Simulation summary

compound; case; theory; remark; result
a-SiO₂ slab with 4.1 surface OH per nm²; "reaction C4H12NSi* + NH3 → C4H14N2Si + H* at a full inhibitor layer of bis(dimethylamino)dimethylsilane (bound by SiMe2(NMe2)2 + H* → SiC4H12N* + C2H7N; 2.1 per nm²), 1.45 nm² supercell, gas pressure 10 Pa"; transition-state theory on optB88-vdW//r²SCAN+rVV10; "r2SCAN+rVV10 missed its lab check on layers' densities and losses; one patch of a glass that a learned potential made; the loss may only thin the layer; the slab has a lower form"; "log10 of the net turnover frequency in s⁻¹ at 150 °C, neglecting competing reactions -9.7; log10 of the net turnover frequency in s⁻¹ at 250 °C, neglecting competing reactions -7.8; log10 of the net turnover frequency in s⁻¹ at 350 °C, neglecting competing reactions -6.5; log10 of the net turnover frequency in s⁻¹ at 450 °C, neglecting competing reactions -5.6"
bare (110) face of tungsten; "reaction AlMe3 → AlMe2* + Me* (AlMe3 = trimethylaluminium) at a full inhibitor layer of butanethiol (bound by BuSH → C4H9* + S* + ½ H2; 2.7 per nm²), 1.48 nm² supercell, gas pressure 10 Pa"; transition-state theory on r²SCAN+rVV10; "not checked against measurements; from a constrained structure, not a true saddle; the inhibitors move aside, over an unknown barrier; the product can fall back, so it assumes a further step that takes 1 s; the top may be a constrained point on the way into the layer; with estimated vibrations"; "log10 of the net turnover frequency in s⁻¹ at 150 °C, neglecting competing reactions -3.7; log10 of the net turnover frequency in s⁻¹ at 250 °C, neglecting competing reactions -5.8; log10 of the net turnover frequency in s⁻¹ at 350 °C, neglecting competing reactions -7.3"
bare (0001) face of ruthenium; "reaction Ru(tmm)(CO)3 → Ru(tmm)(CO)2* + CO* (Ru(tmm)(CO)3 = tricarbonyl(trimethylenemethane)ruthenium) at a full inhibitor layer of methanesulfonic acid (bound by MeSO3H → CH3SO3* + ½ H2; 5.7 per nm²), less one molecule per cell,, 1.57 nm² supercell, gas pressure 10 Pa"; transition-state theory on optB88-vdW//r²SCAN+rVV10; "not checked against measurements; a structure isn't fully relaxed; a surface atom is drawn up, over an unknown barrier; from a constrained structure, not a true saddle; the final products' energy is unknown; the inhibitors move aside, over an unknown barrier; with estimated vibrations"; "log10 of the net turnover frequency in s⁻¹ at 150 °C, neglecting competing reactions -35.8; log10 of the net turnover frequency in s⁻¹ at 250 °C, neglecting competing reactions -29.2; log10 of the net turnover frequency in s⁻¹ at 350 °C, neglecting competing reactions -24.7"
bare Mo(110); reaction ZnEt2 → ZnEt* + Et* (ZnEt2 = diethylzinc), 1.12 nm² cell, gas at 10 Pa; transition-state theory on r²SCAN+rVV10; "this method missed its lab check on sticking probabilities; the saddle may be that of another motion"; "log10 of the net turnover frequency in s⁻¹ at 150 °C, neglecting competing reactions 4.4; log10 of the net turnover frequency in s⁻¹ at 250 °C, neglecting competing reactions 4.3; log10 of the net turnover frequency in s⁻¹ at 350 °C, neglecting competing reactions 4.3; log10 of the net turnover frequency in s⁻¹ at 450 °C, neglecting competing reactions 4.1"
a-HfO₂ slab with 6.7 surface OH per nm²; "reaction SiMe2(tBu)(NMe2) → SiMe2(tBu)* + NMe2* (with further changes of bonds; SiMe2(tBu)(NMe2) = (tert-butyl)(dimethylamino)dimethylsilane), 1.19 nm² supercell, gas pressure 10 Pa"; transition-state theory on ωB97M-V//r²SCAN+rVV10; "r2SCAN+rVV10 missed its lab check on sticking probabilities; a lower path may exist; one patch of a glass that a learned potential made; other bonds change too; with estimated vibrations"; "log10 of the net turnover frequency in s⁻¹ at 150 °C, neglecting competing reactions -16.5; log10 of the net turnover frequency in s⁻¹ at 250 °C, neglecting competing reactions -14.2; log10 of the net turnover frequency in s⁻¹ at 350 °C, neglecting competing reactions -12.6; log10 of the net turnover frequency in s⁻¹ at 450 °C, neglecting competing reactions -11.4"
bare TiN(100); "reaction MoOCl4 → MoOCl3* + Cl* at a full inhibitor layer of butylphosphonic acid (bound by BuPO3H2 → PC4H10O3* + ½ H2; 5.6 per nm²), 1.78 nm² cell, gas at 10 Pa"; transition-state theory on optB88-vdW//r²SCAN+rVV10; "not checked against measurements; a surface atom is drawn up, over an unknown barrier; each molecule is taken to wait as the bound ion; from a constrained structure, not a true saddle; its electronic state is in doubt; the adsorbed precursor is ionized, so this holds only at about one per cell; the final products' energy is unknown; with estimated vibrations"; "log10 of the net turnover frequency in s⁻¹ at 250 °C, neglecting competing reactions -49.3; log10 of the net turnover frequency in s⁻¹ at 400 °C, neglecting competing reactions -38.5; log10 of the net turnover frequency in s⁻¹ at 550 °C, neglecting competing reactions -31.8"
a-Al₂O₃ slab with 7.2 surface OH per nm²; "reaction O-[C3H9Si]* + MoCp2H2 → O-MoH(C5H5)2* + [C3H9Si]H (MoCp2H2 = bis(cyclopentadienyl)dihydridomolybdenum) at a full inhibitor layer of (dimethylamino)trimethylsilane (bound by SiMe3(NMe2) + H* → SiC3H9* + C2H7N; 2.7 per nm²), less one molecule per cell,, 1.11 nm² supercell, gas pressure 10 Pa"; transition-state theory on rev-vdW-DF2//r²SCAN+rVV10; "not checked against measurements; from a constrained structure, not a true saddle; one patch of a glass that a learned potential made; the slab has a lower form; with estimated vibrations"; "log10 of the net turnover frequency in s⁻¹ at 150 °C, neglecting competing reactions -31.2; log10 of the net turnover frequency in s⁻¹ at 250 °C, neglecting competing reactions -25.4; log10 of the net turnover frequency in s⁻¹ at 350 °C, neglecting competing reactions -21.5"
clean p(2×2)-reconstructed Si(100) surface with asymmetric dimers; reaction PH2(tBu) → PH2* + tBu* (PH2(tBu) = (tert-butyl)phosphine), 1.18 nm² supercell, gas pressure 10 Pa; transition-state theory on optB88-vdW//r²SCAN+rVV10; "r2SCAN+rVV10 missed its lab check on sticking probabilities; a higher saddle may lie on the way; a lower path may exist; with estimated vibrations"; "log10 of the net turnover frequency in s⁻¹ at 150 °C, neglecting competing reactions -3.9; log10 of the net turnover frequency in s⁻¹ at 250 °C, neglecting competing reactions -0.7; log10 of the net turnover frequency in s⁻¹ at 350 °C, neglecting competing reactions 1.0; log10 of the net turnover frequency in s⁻¹ at 450 °C, neglecting competing reactions 1.1"
amorphous Si3N4 with 4.3 NH2 and 4.3 NH per nm²; "reaction N-H* + HfCl4 → N-HfCl3* + HCl at a full inhibitor layer of pivalic acid (bound by tBuCOOH + NH2* → C5H9O2* + NH3; 3.4 per nm²), less one molecule per cell,, 1.16 nm² cell, gas at 10 Pa"; transition-state theory on HSE06-D3(BJ)//r²SCAN+rVV10; "not checked against measurements; from a constrained structure, not a true saddle; its edge-sharing tetrahedra may be unusually reactive; one patch of a glass that a learned potential made; the slab has a lower form; the true top may be higher; with estimated vibrations"; "log10 of the net turnover frequency in s⁻¹ at 150 °C, neglecting competing reactions -8.0; log10 of the net turnover frequency in s⁻¹ at 250 °C, neglecting competing reactions -4.6; log10 of the net turnover frequency in s⁻¹ at 350 °C, neglecting competing reactions -4.0"
bare (111) face of platinum; "reaction [C2H5O]* + Ru(tmm)(CO)3 → [C2H5O]Ru(tmm)(CO)2* + CO (Ru(tmm)(CO)3 = tricarbonyl(trimethylenemethane)ruthenium) at a full inhibitor layer of ethanol (bound by EtOH → C2H5O* + ½ H2; 4.2 per nm²), less one molecule per cell,, 1.67 nm² supercell, gas pressure 10 Pa"; transition-state theory on rev-vdW-DF2//r²SCAN+rVV10; "not checked against measurements; with estimated vibrations"; "log10 of the net turnover frequency in s⁻¹ at 150 °C, neglecting competing reactions -16.9; log10 of the net turnover frequency in s⁻¹ at 250 °C, neglecting competing reactions -14.0; log10 of the net turnover frequency in s⁻¹ at 350 °C, neglecting competing reactions -12.1"
a-Ta₂O₅ slab with 4.7 surface OH per nm²; reaction O-H* + Hf(MeCp)2Me(OMe) → O-Hf(MeCp)2Me* + MeOH (Hf(MeCp)2Me(OMe) = methoxo(methyl)bis(methylcyclopentadienyl)hafnium), 1.27 nm² supercell, gas pressure 10 Pa; transition-state theory on rev-vdW-DF2//r²SCAN+rVV10; "this method missed its lab check on sticking probabilities; one patch of a glass that a learned potential made; the adsorbed molecule has a nearly broken bond; the slab has a lower form; with estimated vibrations"; "log10 of the net turnover frequency in s⁻¹ at 150 °C, neglecting competing reactions 4.1; log10 of the net turnover frequency in s⁻¹ at 250 °C, neglecting competing reactions 3.8; log10 of the net turnover frequency in s⁻¹ at 350 °C, neglecting competing reactions 2.8; log10 of the net turnover frequency in s⁻¹ at 450 °C, neglecting competing reactions 1.9"
clean TiSi₂(001) with the C54 structure; "reaction Ru(dmpd)2 → Ru(dmpd)* + dmpd* (with further changes of bonds; Ru(dmpd)2 = bis(2,4-dimethylpentadienyl)ruthenium), 1.57 nm² supercell, gas pressure 10 Pa"; transition-state theory on rev-vdW-DF2//r²SCAN+rVV10; "this method missed its lab check on sticking probabilities; a higher saddle may lie on the way; crowded by its periodic images; includes a rearrangement of the surface; other bonds change too; the adsorbed molecule has a nearly broken bond; the product can fall back, so it assumes a further step that takes 1 s; the saddle may be that of another motion; the slab has a lower form; with estimated vibrations"; "log10 of the net turnover frequency in s⁻¹ at 150 °C, neglecting competing reactions -8.2; log10 of the net turnover frequency in s⁻¹ at 250 °C, neglecting competing reactions -4.4; log10 of the net turnover frequency in s⁻¹ at 350 °C, neglecting competing reactions -2.2; log10 of the net turnover frequency in s⁻¹ at 450 °C, neglecting competing reactions -1.8"
bare (0001) face of cobalt; "reaction C6H17N2Si* + H2O → SiMe2(NMe2)2 + OH* at a full inhibitor layer of bis(dimethylamino)dimethylsilane (bound by SiMe2(NMe2)2 → SiC6H17N2* + ½ H2; 0.7 per nm²), 1.47 nm² supercell, gas pressure 10 Pa"; transition-state theory on r²SCAN+rVV10; this method missed its lab check on layers' densities and losses; "log10 of the net turnover frequency in s⁻¹ at 150 °C, neglecting competing reactions -4.8; log10 of the net turnover frequency in s⁻¹ at 250 °C, neglecting competing reactions -3.7; log10 of the net turnover frequency in s⁻¹ at 350 °C, neglecting competing reactions -3.0; log10 of the net turnover frequency in s⁻¹ at 450 °C, neglecting competing reactions -2.4"
bare (111) face of copper; "reaction CoCp2 → Co(C5H5)* + C5H5* (CoCp2 = bis(cyclopentadienyl)cobalt) at a full inhibitor layer of acetylacetone (enol) (bound by Hacac → C5H7O2* + ½ H2; 2.7 per nm²), less one molecule per cell,, 1.48 nm² supercell, gas pressure 10 Pa"; transition-state theory on optB88-vdW//r²SCAN+rVV10; "not checked against measurements; an unconfirmed saddle; the inhibitors move aside, over an unknown barrier; with estimated vibrations"; "log10 of the net turnover frequency in s⁻¹ at 150 °C, neglecting competing reactions -8.6; log10 of the net turnover frequency in s⁻¹ at 250 °C, neglecting competing reactions -6.0; log10 of the net turnover frequency in s⁻¹ at 350 °C, neglecting competing reactions -6.9"
hydroxylated m-ZrO₂(1̄11) with 4.5 bridging OH/nm²; "reaction O-H* + HfCl4 → O-HfCl3* + HCl at a full inhibitor layer of aniline (bound by aniline + OH* → C6H6N* + H2O; 2.3 per nm²), 1.33 nm² supercell, gas pressure 10 Pa"; transition-state theory on r²SCAN+rVV10; "not checked against measurements; an unconfirmed saddle; the separated products may be too high; with estimated vibrations"; "log10 of the net turnover frequency in s⁻¹ at 150 °C, neglecting competing reactions 4.2; log10 of the net turnover frequency in s⁻¹ at 250 °C, neglecting competing reactions 4.1; log10 of the net turnover frequency in s⁻¹ at 350 °C, neglecting competing reactions 4.1"
amorphous MoO₃ surface bearing 4.1 OH groups per square nanometer, a model of the native oxide on Mo metal; "reaction O-H* + MoCl5 → O-MoCl4* + HCl at a full inhibitor layer of ethanol (bound by EtOH + OH* → C2H5O* + H2O; 3.4 per nm²), less one molecule per cell,, 1.46 nm² supercell, gas pressure 10 Pa"; transition-state theory on HSE06-D3(BJ)//r²SCAN+rVV10; "not checked against measurements; a structure isn't fully relaxed; from a constrained structure, not a true saddle; its electronic state is in doubt; one patch of a glass that a learned potential made; the separated products may be too high; the top may be a constrained point on the way into the layer; with estimated vibrations"; "log10 of the net turnover frequency in s⁻¹ at 250 °C, neglecting competing reactions 4.1; log10 of the net turnover frequency in s⁻¹ at 400 °C, neglecting competing reactions 3.6; log10 of the net turnover frequency in s⁻¹ at 550 °C, neglecting competing reactions 2.9"
a-TiO₂ slab with 4.1 surface OH per nm²; "reaction O-[C3H9Si]* + MoO2Cl2 → O-MoOCl2(O[C3H9Si])* at a full inhibitor layer of (dimethylamino)trimethylsilane (bound by SiMe3(NMe2) + H* → SiC3H9* + C2H7N; 3.4 per nm²), less one molecule per cell,, 1.46 nm² supercell, gas pressure 10 Pa"; transition-state theory on ωB97M-V//r²SCAN+rVV10; "not checked against measurements; one patch of a glass that a learned potential made; the product can fall back, so it assumes a further step that takes 1 s; with estimated vibrations"; "log10 of the net turnover frequency in s⁻¹ at 250 °C, neglecting competing reactions -10.7; log10 of the net turnover frequency in s⁻¹ at 400 °C, neglecting competing reactions -8.8; log10 of the net turnover frequency in s⁻¹ at 550 °C, neglecting competing reactions -9.5"